{"compound": "5-layer stack of MoS2 in AbA CaC AbA BaB AcA stacking", "system": "registry given bottom first, anions in caps", "method": "rev-vdW-DF2 with spin-orbit coupling", "remark": "not checked against measurements", "energy of the conduction band bottom at 0.53 of the Γ-to-K line with the top-side vacuum level set to zero [eV]": -4.680, "share of the CBM partial charge density in layer 1 from the bottom [%]": 12, "share of the CBM partial charge density in layer 2 from the bottom [%]": 39, "share of the CBM partial charge density in layer 3 from the bottom [%]": 31, "share of the CBM partial charge density in layer 4 from the bottom [%]": 14, "share of the CBM partial charge density in layer 5 from the bottom [%]": 3}
{"compound": "5-layer stack of BN in Ab Bc Ab Ba Cb stacking", "system": "registry given bottom first, anions in caps", "method": "rev-vdW-DF2 with spin-orbit coupling", "remark": "not checked against measurements", "EC(M) − E_vac,top [eV]": -1.926, "share of the CBM partial charge density in layer 1 from the bottom [%]": 3, "share of the CBM partial charge density in layer 2 from the bottom [%]": 28, "share of the CBM partial charge density in layer 3 from the bottom [%]": 37, "share of the CBM partial charge density in layer 4 from the bottom [%]": 26, "share of the CBM partial charge density in layer 5 from the bottom [%]": 7}
{"compound": "AbA BaB AcA CbC BcB polytype of 5-layer WSe2", "system": "registry given bottom first, anions in caps", "method": "rev-vdW-DF2 with spin-orbit coupling", "remark": "not checked against measurements", "energy of the conduction band bottom at 0.56 of the Γ-to-K line with the top-side vacuum level set to zero [eV]": -4.180, "share of the CBM partial charge density in layer 1 from the bottom [%]": 11, "share of the CBM partial charge density in layer 2 from the bottom [%]": 44, "share of the CBM partial charge density in layer 3 from the bottom [%]": 31, "share of the CBM partial charge density in layer 4 from the bottom [%]": 12, "share of the CBM partial charge density in layer 5 from the bottom [%]": 2}
{"compound": "5-layer stack of WS2 in AbA BcB CaC AcA CbC stacking", "system": "registry given bottom first, anions in caps", "method": "HSE06 on r2SCAN+rVV10 geometries", "remark": "not checked against measurements", "K-valley conduction band edge Ec relative to the vacuum level on the upper side [eV]": -3.946, "share of the CBM partial charge density in layer 1 from the bottom [%]": 100, "share of the CBM partial charge density in layer 2 from the bottom [%]": 0.00, "share of the CBM partial charge density in layer 3 from the bottom [%]": 0.00, "share of the CBM partial charge density in layer 4 from the bottom [%]": 0.00, "share of the CBM partial charge density in layer 5 from the bottom [%]": 0.00}